Calculated properties

## NaCl, uniaxial strain ∥ [001]: +1%
GGA-PBEsol results
lowest optical phonon at the zone centre (negative if imaginary): 156.5 cm⁻¹

## K2NiO2 in I4/mmm, -1.2% biaxial strain in the (001) plane
GGA-PBEsol results
lowest optical phonon at the zone centre (negative if imaginary): 92.17 cm⁻¹

## SnInAuO₄ in Pmc2₁
SevenNet-l3i5 (machine-learned potential) results
lowest optical phonon at the zone centre (negative if imaginary): -107.1 cm⁻¹

## HfSi7C8 in P3m1
SevenNet-l3i5 (machine-learned potential) results
lowest optical phonon at the zone centre (negative if imaginary): 44.14 cm⁻¹